Calculated properties

With PET-OMat-S (machine-learned potential), we obtain for In3Al3P2As4 (Cm) (+0.8% biaxial strain in the (010) plane) an energy relative to the unstrained structure of 1.224 meV/atom and an avg. in-plane stress (+ = tension) of 0.969 GPa.

Calculations on Ge9Sn2Si (Cm) (+0.75% uniaxial strain along [001]) with SevenNet-l3i5 (machine-learned potential) yield an energy relative to the unstrained structure of 0.278 meV/atom and a σ (uniaxial, tension positive) of 0.468 GPa.

With MACE-MPA-0 (machine-learned potential), we obtain for C15 TaV2 (+1% uniaxial strain along [001]) an energy relative to the unstrained structure of 1.291 meV/atom and a σ (uniaxial, tension positive) of 2.728 GPa.

With DFT-PBEsol, we obtain for chalcopyrite zinc silicon arsenide (-1% biaxial strain in the (001) plane) an energy relative to the unstrained structure of 1.638 meV/atom and an avg. in-plane stress (+ = tension) of -1.192 GPa.

With SevenNet-0 (machine-learned potential), we obtain for AuCuSn8 (C222) (+1.6% uniaxial strain along [010]) an energy relative to the unstrained structure of 0.563 meV/atom and a σ (uniaxial, tension positive) of 0.460 GPa.

With DFT-PBE, we obtain for CaF2 (Fm-3m) (+0.75% uniaxial strain along [110]) an energy relative to the unstrained structure of 0.234 meV/atom and a σ (uniaxial, tension positive) of 0.681 GPa.

With CHGNet 0.3.0+D3(BJ) (machine-learned potential), we obtain for CdI2-type magnesium iodide (+2.4% biaxial strain in the (0001) plane) an energy relative to the unstrained structure of 3.482 meV/atom and an avg. in-plane stress (+ = tension) of 0.698 GPa.

With rigid-ion Morse (force field), we obtain for m-zirconia (+3% biaxial strain in the (001) plane) an energy relative to the unstrained structure of 34.19 meV/atom and an avg. in-plane stress (+ = tension) of 15.01 GPa.

With DFT-PBEsol, we obtain for SrMg3 (P63/mmc) (+2.25% biaxial strain in the (0001) plane, other dimensions held) (remark: doubtful) an energy relative to the unstrained structure of 5.277 meV/atom.

Calculations on ZrPtSi (Pnma) (+1.5% shear strain between [100] and [001]) with PET-OMat-S (machine-learned potential) yield an energy relative to the unstrained structure of 1.143 meV/atom and a shear component of the stress tensor of 1.474 GPa.

Calculations on CuCo2Ni (Pmm2) (+1.12% shear strain between [100] and [001]) with MACE-MPA-0 (machine-learned potential) yield an energy relative to the unstrained structure of 0.335 meV/atom and a shear component of the stress tensor of 0.862 GPa.

Calculations on SiGe (P2_1/m) (-2% biaxial strain in the (001) plane) with GFN1-xTB (tight binding) yield an energy relative to the unstrained structure of 8.898 meV/atom and an avg. in-plane stress (+ = tension) of -3.095 GPa.

With SevenNet-0 (machine-learned potential), we obtain for Sc5GaN6 (C2/m) (+3% shear strain between [001] and [010]) an energy relative to the unstrained structure of 3.212 meV/atom and a shear component of the stress tensor of 3.057 GPa.

With PET-OMAD-S (machine-learned potential), we obtain for ZrSi5N8 (I-4) (-1.5% biaxial strain in the (001) plane) an energy relative to the unstrained structure of 4.405 meV/atom and an avg. in-plane stress (+ = tension) of -4.463 GPa.

With PET-OMat-S (machine-learned potential), we obtain for Ag3Cu3In2 (Pmm2) (+1% uniaxial strain along [100]) (remark: doubtful: it relaxed to a cell whose proportions differ from the given one's by over 8%) an energy relative to the unstrained structure of 0.289 meV/atom and a σ (uniaxial, tension positive) of 0.468 GPa.

Calculations on Cd8SSe7 (Pm) (+1.5% shear strain between [100] and [010]) with Stillinger-Weber (force field) yield an energy relative to the unstrained structure of 0.601 meV/atom and a shear component of the stress tensor of 0.470 GPa.